First-principles data

HSE06 predicts that the (110) surface of Mg2Nb2O7 (C2/m) (10.4 Å film) has a theoretical smallest direct gap of 4.893 eV. PBEsol gives a neutral missing Cd atom (site 7 of 7) in HgCd7S7Se (R3m, no. 160) (supercell size: 48 atoms, reference: pure elements) a defect formation energy of 4.0 eV. r2SCAN gives Sc5AsSe4 (Immm) an energy of formation of -1.8 eV per atom. HISS predicts that a freestanding sheet of Mn2GeBr6 (C2/m, no. 12) (1 layer thick) has a theoretical band gap of 4.2 eV. HSE06+D3(BJ) predicts that ZrTe2S6 (C2/m) has a theoretical widest gap near the Fermi level of 1.466 eV and a theoretical gap between filled and empty levels of 1.466 eV. PBEsol gives a neutral Zn-on-Ni antisite in intermetallic ScNi4Zn (F-43m, no. 216) (supercell size: 24 atoms, reference: pure elements) a defect formation energy of 0.1 eV. r2SCAN predicts that intermetallic ScZr2Fe (Pnma, no. 62) has an energy of formation of 0.0 eV per atom. r2SCAN gives a neutral Se-on-Ga antisite in YGaSe2 (R-3m) (28-atom cell) (remark: doubtful) a largest spin moment on one atom of 1.244 μB. PET-OMAD-S (machine-learned potential) predicts that Al substituting for Si (next to 5 Ni and 4 Pt) in PtNi3Si2 (P4mm) (1 in 8) has a substitution energy of 0.2 eV. rev-vdW-DF2 predicts that Zr2SeTe3 (Pm, no. 6) has a density of states within about 0.2 eV of the Fermi level of 0.261 states/eV per atom. vdW-DF3-opt1 gives intermetallic Zr2NiCu(001) (P2_1/m, no. 11) (d_slab = 11.9 Å) (remark: doubtful: it includes the strain energy of another functional's geometry) a surface energy of 2.2 J/m². r2SCAN predicts that a (110) slab of potassium copper hydride KCuH2 (C2/m, no. 12) (d_slab = 8.3 Å) has an electron affinity of 1.4 eV. HISS gives Ir substituting for Si in TaSi2 (P3212) (1 in 18) a density of states within about 0.4 eV of the Fermi level of 0.262 states/eV per atom. r2SCAN predicts that the (0001) surface of CsMo3S3 (P63/m) (8.8 Å film) has a surface energy of 0.9 J/m². HSE06 predicts that a neutral Y vacancy (site 2 of 3) in Y5RhAu4 (P4/mmm) (40-atom cell, from the pure elements) (remark: doubtful: it includes the strain energy of another functional's geometry) has a defect formation energy of 2.6 eV. PBEsol predicts that the (001) surface of TlHgCl3 (Pnma) (13.9 Å film) has an electron affinity of 3.6 eV. LDA gives a (11-20) slab of tantalum niobium vanadium nitride Ta2NbVN4 (P-6m2, no. 187) (d_slab = 7.2 Å) (remark: doubtful) a work function of 4.0 eV. r2SCAN predicts that a Sn-on-Sb substitution (next to 3 Ga and 1 In) in Ga7InP6Sb2 (Pm, no. 6) (1 out of 4) has a lattice constant a of 8.012 Å, a lattice constant b of 3.969 Å, a lattice constant c of 12.14 Å, a mean distance from the doped site to its 4 nearest neighbours of 2.616 Å and a change in volume per atom of -0.136 %. LDA predicts that a Ru-on-Sn substitution in L12 SnNi3 (Pm-3m, no. 221) (1 out of 8) (remark: doubtful) has a substitution energy of 1.9 eV. PET-OMat-S (machine-learned potential) predicts that Ca2SiTe3Se (Amm2) has a volume of 33 Å³ per atom. SevenNet-0 (machine-learned potential) gives the iron indium silicide Fe3In2Si3 (P-1, no. 2) a volume of 14 Å³ per atom. PBEsol predicts that CoPdNi2 (P4/mmm) has a lowest optical phonon at the zone centre (negative if imaginary) of 125.2 cm⁻¹. SevenNet-0 (machine-learned potential) predicts that a neutral missing O atom (site 2 of 6) in scandium zinc aluminum oxide ScZn3AlO6 (R3m, no. 160) (supercell size: 33 atoms, reference: pure elements) has a defect formation energy of 4.5 eV. r²SCAN+rVV10+SOC predicts that a Mo-on-Ti substitution in intermetallic TiRu2Ni2Al3 (Cm, no. 8) (1 out of 4) has a density of states within about 0.4 eV of the Fermi level of 0.503 states/eV per atom.